Computed values

* substitutional Cu at the Al site 2.1 Å below the Al/Co-terminated CoAl(110) surface: rev-vdW-DF2 height h of Cu above the top atoms of the bare surface -2.15 angstrom, off-center displacement of Cu 0.03 angstrom, minimum Cu–Co interatomic distance 2.40 angstrom, minimum Cu–Al interatomic distance 2.78 angstrom, Bader effective charge of Cu -0.14 e, maximum host-atom displacement 0.05 angstrom
* otherwise H-terminated Si(001)-(2×1), reaction Ge2H6(g) → Ge2H5* + H* (dissociative adsorption; Ge2H5 goes to the Ge atom and H to the Si atom) at the two atoms of one dimer (bare Si and bare Ge), periodic surface cell, 2.36 nm²: transition-state theory on ωB97M-V//r2SCAN+rVV10 (remark: r2SCAN+rVV10 missed its lab check on barriers) log rate (base 10, s⁻¹ per free site) with the gas at 1 Torr as the initial state, at 400 °C 2.4, log rate (base 10, s⁻¹ per free site) with the gas at 1 Torr as the initial state, at 600 °C 2.3, log rate (base 10, s⁻¹ per free site) with the gas at 1 Torr as the initial state, at 800 °C 2.2, log rate (base 10, s⁻¹ per free site) with the gas at 1 Torr as the initial state, at 1000 °C 2.2, log₁₀ of the first-order rate constant for reaction from the adsorbed state, in s⁻¹, at 400 °C 9.2, log₁₀ of the first-order rate constant for reaction from the adsorbed state, in s⁻¹, at 600 °C 9.9